First-principles data

Within r2SCAN, Y5Bi3O12 (Im-3m) is found to have a formation energy of -2.85 eV per atom.
Within optB86b-vdW, CsNdCuTe₃ (cesium neodymium copper telluride) (R3m) is found to have a formation energy of -0.87 eV per atom.
ZnPtTeO₆ (P4₂nm) was studied in HSE06, where its formation energy equals -0.92 eV per atom.
Within r2SCAN+rVV10, Nb3O5F4 (P1) is found to have a formation energy of -3.12 eV per atom.
Fe₃Al₂B₂ (iron aluminum boride) (Cmmm) was studied in r2SCAN, where its formation energy equals -0.27 eV per atom.
NaBaGa₃N₄ (sodium barium gallium nitride) (P2/m) was studied in r2SCAN, where its formation energy equals -0.52 eV per atom.
Within revTPSS, TcPdAs₆ (technetium palladium arsenide) (Pn3̄) is found to have a formation energy of -0.16 eV per atom.
Within optB86b-vdW, CdTc₂O₈ (cadmium technetium oxide) (P3̄m1) is found to have a formation energy of -1.47 eV per atom.